Computed values

formula & system & method & remark & log10 of the rate constant of the reaction from the adsorbed state in s⁻¹ (250 °C) \\
\hline
amorphous SiO2 with 4.1 OH per nm² & reaction O-[C5H13O2Si]* + Hf(OtBu)4 → O-Hf(OtBu)3* + [C5H13O2Si]OtBu (Hf(OtBu)4 = tetrakis(tert-butoxo)hafnium) at a full inhibitor layer of trimethoxy(propyl)silane (bound by Si(nPr)(OMe)3 + H* → SiC5H13O2* + CH4O; 2.8 per nm²), less one molecule per cell,, 1.45 nm² cell, gas at 10 Pa & transition-state theory on HSE06-D3(BJ)//r2SCAN+rVV10 & not checked against measurements; an unconfirmed saddle; crowded by its periodic images; one patch of a glass that a learned potential made; the slab has a lower form; with estimated vibrations & -17.9 \\
amorphous Si3N4 with surface densities of 4.3 NH2 and 4.3 NH per nm² & reaction N-H* + Ru(cymene)(chd) → N-Ru(chd)(cymene·H)* (Ru(cymene)(chd) = (1,3-cyclohexadiene)(p-cymene)ruthenium), 1.16 nm² slab cell, gas phase at 10 Pa & transition-state theory on ωB97M-V//r2SCAN+rVV10 & r2SCAN+rVV10 missed its lab check on sticking probabilities; a lower path may exist; crowded by its periodic images; its edge-sharing tetrahedra may be unusually reactive; one patch of a glass that a learned potential made; the saddle may be that of another motion; the slab has a lower form; with estimated vibrations & -5.3 \\